Within RPBE//rev-vdW-DF2, CH3OH* dissociation into CH3* and OH* on Rh(100) (remark: not checked against measurements) is found to have a reaction energy (each species adsorbed separately) of -0.29 eV.
Nb on Hf's site next to a vacancy of O in monoclinic HfO2 (P21/c) (charge -3, spin 1, on the O site with 3 Hf at a mean 2.08 Å, about C1 symmetry) was studied in r²SCAN on HSE06 geometries (remark: the ground state is unsure), where its net spin on all the Hf atoms equals 0.24 electrons, its net spin on all the Nb atoms equals 1.43 electrons and its net spin on all the O atoms equals 0.33 electrons.
Within r²SCAN on r²SCAN+rVV10 geometries, the reaction Mg-O + HF → Mg-F + H-O of one molecule with one Mg-O bond in amorphous-phase MgAl2O4 (at one 2.32 Å bond picked as typical, with the attacked Mg bonded to 6 O, and the leaving O to 2 Al and 2 Mg at angles of 84°, 91° and 134° to the bond) (remark: the same calculation in r2SCAN+rVV10 missed its lab check on reaction energies; a learned potential made the glass; other bonds change too; the search is unsure in glasses with a metal; the molecule falls apart with no barrier) is found to have a reaction energy (from the free gas and the empty glass, negative if favourable) of -0.61 eV.
H2O2 adsorbed on the Ir(111) surface precovered with 7.8 × 10^14 CO/cm² (1.03 nm² cell) was studied in r²SCAN+rVV10//rev-vdW-DF2 (remark: the same calculation in rev-vdW-DF2 missed its lab check on clean surfaces), where its adsorption energy (negative if bound) equals -0.62 eV.
an extra Ge atom in amorphous La2O3 (charge +3, Fermi level at mid-gap, mean over cells' lowest sites) was studied in DFT (r2SCAN) (remark: not checked against measurements; a learned potential made the glass; an electronic state is unsure; the glass settled further in some cells), where its solution energy (against bulk Ge) equals 0.67 eV and its solution energy (against a free Ge atom) equals -3.21 eV.
Within r²SCAN+rVV10//rev-vdW-DF2, the reaction TiCpCl3* → TiCl3* + (Cp)* on Al-terminated Al3Ti(110) precovered with 5.0 C2H5 per nm² (1.4 nm² cell) (remark: the same calculation in rev-vdW-DF2 missed its lab check on clean surfaces' barriers; the program warned about an electronic state; the layer rearranges into a higher form than its reference, and a lower one may exist; a lower path, on which other bonds change too, may exist) is found to have an activation barrier from the adsorbed reactant of 3.81 eV and an energy of the transition state relative to the gas-phase reactant of 3.31 eV.
Within r²SCAN on HSE06 geometries, a substitutional hafnium impurity in diamond (carbon) (charge -1, spin 1/2, about D2d symmetry, nucleus: C with 4 C at 1.54 Å, 5.28 Å from the atom with the most spin, mean of 8 alike) (remark: in a test radical the isotropic part was over 25% off the all-electron value) is found to have an isotropic ¹³C hyperfine coupling a of 7.62 MHz and an axial ¹³C hyperfine coupling b (A∥ = a + 2b) of 0.14 MHz.
A sodium atom occupying a tin lattice site adjacent to hydrogen at an interstitial site in α-tin monoxide (P4/nmm) (charge 0, C1 symmetry, atom: the defect's H, with 1 O and 1 Na as neighbours) was studied in DFT (r2SCAN), where its bond angle O-H-Na equals 74 degrees.
Within DFT (r2SCAN), a Si dangling bond (backed by two Si and one O) near the interface of SiO2 on Si(001) (1.2 Å into the Si from interface 1, total charge +1, reaction: Si-H + H in a bond of the channel → bare Si + H2) (remark: one path at one site in one model; the reactants have a lower arrangement; the same calculation in HSE06 missed its lab check) is found to have a forward barrier of 1.11 eV and a reaction energy (final less initial state) of 0.39 eV.
an O vacancy near the interface of GeO2 on Ge(001) (0.6 Å into the amorphous GeO2 from interface 1, total charge 0, reaction: among the atoms of Ge-Ge + HCl, a step that breaks Ge-Ge and O-H and forms Ge-Cl, Ge-O, Ge-H and Ge-O) was studied in r²SCAN+rVV10 (remark: one path at one site in one model; may include a change elsewhere in the stack; not checked against measurements), where its reaction energy (final less initial state) equals -1.67 eV.
Within DFT (r2SCAN), an O atom (bonded to 3 In and 1 Zn; 3.03 Å from the defect) at interstitial H (charge -1; as a hydroxyl; nearest metals Zn at 2.1 Å, Zn at 2.4 Å, In at 2.7 Å, In at 2.8 Å and In at 2.9 Å) in amorphous indium-zinc oxide (2:1 In:Zn) (remark: not checked against measurements; a learned potential made the glass; it may ionize in a larger cell; metals trap two of the electrons, and in HSE06 such forms are almost never as stable as charge +1; without the cell's charged background, about 0.2 eV higher per unit of positive charge; with the core hole its sign may differ) is found to have an initial-state O 1s binding-energy shift (relative to its element's mean in the defect-free film) of 0.29 eV and an initial-state O 1s binding-energy shift (relative to the same atom without the defect) of -0.10 eV.
An N atom (in C5H16NSi, which has no bond to the surface; bonded to H, 2 C and Si; donating an H bond to O) of reacted SiMe3(NMe2) (turned into C5H16NSi (with H from the slab, with no bond to the surface)) on α-quartz SiO2(10-10) (vicinal silanol density 7.6 nm⁻²) (coverage 0.76 per nm²) was studied in r²SCAN ΔSCF on r²SCAN+rVV10 geometries (remark: its lab check passed, but had no case like this; other products may be lower), where its core-level N 1s binding energy (from the vacuum level of the adsorbate-free surface, calibrated to one measured line) equals 406.28 eV.
Within ωB97M-V/SMD//B3LYP-D4, the aqueous oxidation of the Ge-H bond of Ge(SiH3)3-H (a cluster model of SiGe) by H2SO5 (3 further explicit waters, etchant at 1 mol/L, its parts already together, one-step oxidation) (remark: this method missed its lab check; B3LYP-D4 and ωB97M-V disagree, so the saddle may be misplaced; probably too high, as this functional overestimates saddles with a long O-O bond; ωB97M-V's barriers for Ge and SiGe are far above those from measured etch rates) is found to have a gas-phase electronic part of the Gibbs energy barrier at 25 °C of 86.8 kJ/mol, a continuum solvation part of the Gibbs energy barrier at 25 °C of -1.5 kJ/mol, a zero-point part of the Gibbs energy barrier at 25 °C of -8.8 kJ/mol, a thermal enthalpy part of the Gibbs energy barrier at 25 °C of 3.7 kJ/mol and an entropic (-TΔS) part of the Gibbs energy barrier at 25 °C of 45.4 kJ/mol.
A surface Zn atom (bonded to 3 F and O, and to O of the adsorbate; 1.2 Å below the adsorbate-free surface's top heavy atom) beside intact adsorbed HCOOH on fluorinated w-ZnO(10-10), 11.9 F nm⁻² (coverage 0.75 per nm²) was studied in PBEsol ΔSCF on r²SCAN+rVV10 geometries (remark: its lab check passed, but had no case like this; the surface is metastable, as it has a lower form; at best metastable, as a reacted form is lower), where its core-level Zn 2p3/2 binding-energy shift (relative to the substrate's own line) equals 0.37 eV.
A calcium atom occupying an yttrium lattice site adjacent to a nitrogen atom occupying an oxygen lattice site in cubic yttrium oxide (Ia-3) (charge +1, spin 1/2, on the Y site with 6 O at a mean 2.28 Å, about C1 symmetry, nucleus: O with 4 Y at 2.27 to 2.33 Å, 2.89 Å from the atom with the most spin) was studied in DD-PBE0 on HSE06 geometries, where its isotropic ¹⁷O hyperfine coupling a equals -4.28 MHz, its axial ¹⁷O hyperfine coupling b (A∥ = a + 2b) equals -3.19 MHz, its quadrupole coupling eQVzz/h of ¹⁷O equals -0.94 MHz and its net spin on the atom (in its Voronoi cell) equals 0.018 electrons.
A top Ga atom (originally bonded to 5 F) carrying 2 NH2 (the surface has 2 F fewer) on 5-coordinated surface site of GaF3 (01-12) (2.01 nm² cell) was studied in r²SCAN+rVV10 (remark: a state may be metastable), where its Bader charge of the Ga atom equals 2.01 e, its total Bader charge of the ligands equals -0.83 e, its outward displacement of the Ga atom equals 0.21 Å, its length of the Ga atom's shortest bond to the surface equals 1.86 Å and its number of the Ga atom's remaining bonds to the surface equals 3.
Within DFT-LDA, tetragonal P42/nmc ZrO2 with La and Mo substituting 12.5% and 6.25% of the cations, respectively (stress-free, one quasi-random Zr26La4Mo2O64 cell) (remark: the same calculation in r2SCAN+rVV10 missed its lab check; the tetragonal cell is distorted, and is tetragonal only on average) is found to have an energy relative to the polar Pca21 phase of -47.7 meV per formula unit.
Within RPBE//rev-vdW-DF2, CHCC adsorbed on Al/Cu-terminated η2-CuAl (001) (b < c < a axis convention) (remark: the same calculation in rev-vdW-DF2 missed its lab check) is found to have a formation energy (against CH4(g) and H2(g)) of 5.69 eV.
Within r²SCAN+rVV10, AlEt3 adsorbed on bare GaN(10-10) (coverage 1.01 per nm², intact) (remark: at best metastable, as a reacted form is lower in r2SCAN+rVV10) is found to have a deformation energy of the surface of 0.67 eV, a deformation energy of the adsorbate of 2.04 eV, an interaction energy of the deformed adsorbate and surface of -5.58 eV and a nonlocal dispersion term of the adsorption energy of -0.70 eV.
The etch step XeF2(g) → 2 F (each on 1 Ge) + Xe (near the surface, with no covalent bond to it) (XeF2 breaking its Xe-F bond) on bare Ge(111), with adatoms and rest atoms (2×2) (1.66 nm² cell) was studied in r²SCAN+rVV10, where its change in the cell's outward dipole (with the products adsorbed, from the surface before the step) equals -0.40 e Å.
Within PBEsol+SOC + Landauer transport, S at the Σ3 (112)[1-10] symmetric tilt grain boundary (coherent twin) in bcc W (substituting for W, 1.36 solute atoms per nm²) (remark: the same calculation in r2SCAN missed its lab check on pure metals' clean boundaries; the functionals differ widely on the added resistance; may not be converged) is found to have a specific resistance added to the clean boundary's of 0.1 fΩ m², a specific resistance of 1.29 fΩ m², a mean electron reflection probability of 50.2 % and a Landauer conductance per area of 0.3894 ×10¹⁵ S/m².
Si nitride Si-N bond cleavage by HF2⁻ (Si(OH)3-NH2 cluster, aqueous phase) (no further explicit waters, etchant at 1 mol/L, associative path) was studied in r²SCAN-D4/SMD//B3LYP-D4 (remark: this method missed its lab check; with so few waters the separated reactants lie too high, so the etchant seems too reactive), where its Gibbs energy of the product complex relative to the separated reactants (25 °C) equals -48.7 kJ/mol.
A metal with a share of the trapped electrons at an O vacancy (charge 0) in amorphous gallium-zinc oxide (1:1 Ga:Zn) was studied in HSE06 on r²SCAN geometries (remark: such values missed their lab check; a learned potential made the glass; some sites include a lasting rearrangement of the glass), where its size of the quadrupole coupling C_Q of ⁷¹Ga (mean over 38 sites where that is Ga) equals 23.7 MHz, its size of the quadrupole coupling C_Q of ⁷¹Ga (lowest of 38 sites where that is Ga) equals 12.3 MHz, its size of the quadrupole coupling C_Q of ⁷¹Ga (highest of 38 sites where that is Ga) equals 55.8 MHz and its scatter (1σ) of the size of the quadrupole coupling C_Q of ⁷¹Ga (over 38 sites where that is Ga) equals 9.0 MHz.
Within DFT (r2SCAN), a Ga atom (with a share of the trapped electrons; neighbours O at 1.85, 1.93 and 1.99 Å; nearest metal Ga at 2.47 Å; 1.46 Å from the defect) at an O vacancy with one H 2.4 Å away (charge -1; as H on metal; the missing O was bonded to 4 Ga; the metals nearest to the vacant site are Ga at 1.2 Å, Ga at 1.5 Å, Ga at 3.2 Å, Ga at 3.4 Å and Ga at 3.4 Å) in Ga2O3 with an amorphous structure (remark: such values missed their lab check; a learned potential made the glass; metals trap two of the electrons) is found to have a quadrupole coupling C_Q of ⁷¹Ga of 25.2 MHz and a field-gradient asymmetry η of 0.44.